Computed values

| Formula | Symmetry | System | Theory | Remark | Result |
|---|---|---|---|---|---|
| hydroxylated monoclinic HfO$_2$ (001) facet with 7.6 μ-OH groups per nm² | - | surface Hf atom (bonded to 6 O, and to S of the adsorbate; 1.1 Å below the adsorbate-free surface's top heavy atom) beside intact adsorbed EtSH, adsorbate coverage of 0.95 per nm² | HSE06 ΔSCF on r2SCAN+rVV10 geometries | its lab check passed, but had no case like this; its calibration, in a metal, may not carry over; less sure for a transition metal in a compound | BE(Hf 4f7/2) relative to E$_{vac}$ of the surface prior to adsorption (single-line experimental calibration) 21.33 eV |
| HfSiO4 | I41/amd | B on Si's site next to a vacancy of O, charge +1, Cs symmetry, local vibrational mode: the 2nd highest of 3 | RPBE at r2SCAN's lattice | its lab check passed, but had no case like this; may lie within the host's longitudinal optical band | wave number within the harmonic approximation 1164 cm^-1 |
| alpha-GeSe | Pnma | interstitial Mn | r2SCAN+rVV10 | a lower state may be missing; this charge state isn't settled | local magnetic moment on the Mn atom in charge state +2, within its PAW sphere 4.21 Bohr magnetons; local magnetic moment on the Mn atom in charge state 0, within its PAW sphere 4.20 Bohr magnetons; local magnetic moment on the Mn atom in charge state -1, within its PAW sphere 4.13 Bohr magnetons |
| 2H-AlN | - | Li incorporated on the Al sublattice paired with Ca incorporated on the Al sublattice, ground-state structure at each charge state q | DD-r2SCAN | not checked against measurements | lowest principal elastic dipole moment at charge 0 (positive sign: defect expands the lattice) 8.4 eV; intermediate principal elastic dipole component, charge 0 (sign convention: positive = expansive) 19.9 eV; highest principal component of the elastic dipole tensor, P$_{max}$ (charge state 0, positive for expansion of the host) 28.3 eV |